DFT results

| Compound | Space group | Case | Method | Remark | Result |
|---|---|---|---|---|---|
| Ti3NbN4 | I4/mmm | +0.5% biaxial strain in the (110) plane | GGA-PBE | - | lattice strain perpendicular to the (110) planes -0.334 % |
| NaBiTe2 | R-3m | - | SevenNet-0 (machine-learned potential) | - | elastic stiffness coefficient c44 13.86 GPa; polycrystalline Poisson's ratio ν (Hill average) 0.289; longitudinal wave velocity of the polycrystalline aggregate 2.703 km/s; speed of sound (shear waves, polycrystal) 1.473 km/s; elastic-constant Debye temperature TD 151.8 K |
| GeSi11 | C2 | - | r²SCAN | - | minimum first-shell coordination distance d_min of Ge 2.393 angstrom; maximum first-shell bond length around germanium 2.396 angstrom |
| Pb2AsVO6 | Amm2 | lattice fixed to that of Pb2SbVO6 | WC | doubtful | density of states within about 0.2 eV of the Fermi energy 0.215 states/eV per atom |
| Sn3N4 | P31c | - | RPBE | doubtful: it includes the strain energy of another functional's geometry | formation enthalpy 0.48 eV atom⁻¹ |
| Hf2NbTiO8 | P-4m2 | lattice fixed to that of Hf2GeTiO8 | GGA-PBE | doubtful | density of states within about 0.4 eV of the Fermi energy 0.309 states/eV per atom; near-EF spin polarization 34.65 % |
| ordered GeSe0.75Te0.25 | Pm | - | DFT-LDA | doubtful: it relaxed to a cell whose proportions differ from the given one's by over 8% | formation enthalpy -0.16 eV atom⁻¹ |
| Li2Br3 | R-3c | - | GGA-PBEsol | - | calculated E_gap 0.00 eV |